Calculated properties

Compound	Case	Theory	Remark	C_Q (e²qQ/h) of ²H [MHz]	Asymmetry η_Q of the quadrupole coupling tensor
amorphous In-Ga-Zn oxide (In:Ga:Zn = 5:1:3)	H atom (neighbours In at 1.85 Å (which has 4 O), In at 2.03 Å (5 O); nearest O at 2.43 and 2.44 Å) at an O vacancy holding one H (charge -1; as H on metal; the missing O was bonded to 4 In; nearest metals In at 1.8 Å, In at 1.9 Å, In at 2.1 Å, In at 2.8 Å and Ga at 3.7 Å)	DFT-r2SCAN	such values missed their lab check, which had only other elements; a learned potential made the glass; it may ionize in a larger cell; metals trap two of the electrons, and in HSE06 such forms are almost never as stable as charge +1	0.045	0.49
amorphous oxide of Ga and Zn in the atomic ratio 2:1	H atom (neighbours Ga at 1.56 Å (which has 3 O); nearest O at 2.58 and 2.75 Å) at interstitial H (charge -1; as H on metal; nearest metals Ga at 1.6 Å, Ga at 2.7 Å, Zn at 3.0 Å, Zn at 3.0 Å and Ga at 3.1 Å)	HSE06 on r²SCAN geometries	such values missed their lab check, which had only other elements; a learned potential made the glass; usually not the lowest form at this charge	0.079	0.05
amorphous InGaZnO_x (In/Ga/Zn molar ratio 3/1/1)	H atom (neighbours Zn at 1.70 Å (which has 4 O), In at 1.85 Å (5 O); nearest O at 2.36 and 2.43 Å) at an O vacancy with one H 2.9 Å away (charge -1; as H on metal; the missing O was bonded to 2 In, 1 Ga and 1 Zn; the metals nearest to the vacant site are In at 1.4 Å, Ga at 1.7 Å, In at 2.5 Å, Zn at 2.5 Å and In at 3.6 Å)	LAK on r²SCAN geometries	such values missed their lab check, which had only other elements; a learned potential made the glass; metals trap two of the electrons, and in HSE06 such forms are almost never as stable as charge +1	0.083	0.02
amorphous In-Ga oxide (In:Ga = 1:5)	H atom (neighbours Ga at 1.67 Å (which has 3 O), Ga at 1.75 Å (3 O); nearest O at 2.66 and 2.69 Å) at an O vacancy holding one H (charge +1; as H on metal; the missing O was bonded to 3 Ga; nearest metals Ga at 1.9 Å, Ga at 2.2 Å, Ga at 2.5 Å, Ga at 3.4 Å and Ga at 3.4 Å)	DFT-r2SCAN	such values missed their lab check, which had only other elements; a learned potential made the glass; includes a lasting rearrangement of the glass	0.083	0.19
amorphous oxide of Ga and Zn in the atomic ratio 1:2	H atom (neighbours Zn at 1.59 Å (which has 3 O), Zn at 1.65 Å (3 O); nearest O at 2.64 and 2.68 Å) at an O vacancy holding one H (charge -1; as H on metal; the missing O was bonded to 1 Ga and 3 Zn; nearest metals Ga at 1.7 Å, Zn at 1.9 Å, Zn at 2.1 Å, Zn at 2.3 Å and Ga at 3.5 Å)	LAK on r²SCAN geometries	such values missed their lab check, which had only other elements; a learned potential made the glass; metals trap two of the electrons, and in HSE06 such forms are almost never as stable as charge +1	0.074	0.46
amorphous oxide of In and Ga in the atomic ratio 1:2	H atom (neighbours Ga at 1.57 Å (which has 4 O); nearest O at 2.60 and 2.63 Å) at an O vacancy holding two H (charge +2; as one H on metal and a hydroxyl; the missing O was bonded to 3 Ga; nearest metals Ga at 1.8 Å, Ga at 2.3 Å, Ga at 2.7 Å, Ga at 3.0 Å and Ga at 3.0 Å)	LAK on r²SCAN geometries	such values missed their lab check, which had only other elements; a learned potential made the glass	0.076	0.09
amorphous In-Ga-Zn oxide (In:Ga:Zn = 4:1:1)	H atom (neighbours In at 1.92 Å (which has 4 O), In at 2.03 Å (5 O); nearest O at 2.73 and 2.90 Å) at an O vacancy holding one H (charge +1; as H on metal; the missing O was bonded to 3 In and 1 Zn; nearest metals In at 2.2 Å, In at 2.3 Å, Zn at 2.5 Å, In at 2.6 Å and Ga at 3.3 Å)	HSE06 on r²SCAN geometries	such values missed their lab check, which had only other elements; a learned potential made the glass	0.030	0.84
amorphous InGaZnO4 of low density (4.75 g/cm³)	H atom (neighbours Ga at 1.61 Å (which has 3 O), Zn at 1.95 Å (3 O); nearest O at 2.56 and 2.61 Å) at an O vacancy holding two H (charge 0; as two H on metals; the missing O was bonded to 2 In, 1 Ga and 1 Zn; nearest metals In at 2.0 Å, Ga at 2.3 Å, Zn at 2.6 Å, In at 2.6 Å and Zn at 3.5 Å)	LAK on r²SCAN geometries	such values missed their lab check, which had only other elements; a learned potential made the glass; includes a lasting rearrangement of the glass	0.069	0.19
amorphous InGaZnO_x (In/Ga/Zn molar ratio 1/2/1)	H atom (of a hydroxyl; nearest O at 0.973 and 2.24 Å; its O has Ga at 1.90 Å (which has 4 O), In at 2.27 Å (6 O), In at 2.60 Å (6 O)) at interstitial H (charge -1; as a hydroxyl; nearest metals Ga at 2.5 Å, In at 2.7 Å, In at 3.0 Å, Ga at 3.1 Å and Zn at 3.1 Å)	DFT-r2SCAN	such values missed their lab check, which had only other elements; a learned potential made the glass; it may ionize in a larger cell; metals trap two of the electrons, and in HSE06 such forms are almost never as stable as charge +1	0.274	0.06
amorphous InGaZnO_x (In/Ga/Zn molar ratio 3/2/1)	H atom (neighbours In at 1.87 Å (which has 5 O), In at 1.97 Å (5 O); nearest O at 2.55 and 2.71 Å) at an O vacancy holding one H (charge +1; as H on metal; the missing O was bonded to 2 In and 1 Ga; nearest metals In at 1.9 Å, In at 2.1 Å, Ga at 2.7 Å, Ga at 3.1 Å and Ga at 3.4 Å)	DFT-r2SCAN	such values missed their lab check, which had only other elements; a learned potential made the glass	0.060	0.18
amorphous In-Ga-Zn oxide (In:Ga:Zn = 1:3:6)	H atom (of a hydroxyl; nearest O at 1.022 and 1.51 Å; its O has Ga at 1.87 Å (which has 5 O), Zn at 2.05 Å (4 O)) at interstitial H (charge +1; as a hydroxyl; nearest metals Ga at 2.4 Å, Ga at 2.5 Å, Zn at 2.6 Å, Zn at 2.7 Å and Ga at 2.9 Å)	HSE06 on r²SCAN geometries	such values missed their lab check, which had only other elements; a learned potential made the glass	0.146	0.10
amorphous oxide of In and Zn in the atomic ratio 5:1	H atom (neighbours In at 1.75 Å (which has 4 O), In at 2.38 Å (5 O); nearest O at 2.66 and 2.88 Å) at an O vacancy holding two H (charge 0; as two H on metals; the missing O was bonded to 3 In; nearest metals In at 2.0 Å, In at 2.3 Å, In at 2.5 Å, Zn at 2.9 Å and In at 3.4 Å)	LAK on r²SCAN geometries	such values missed their lab check, which had only other elements; a learned potential made the glass	0.059	0.24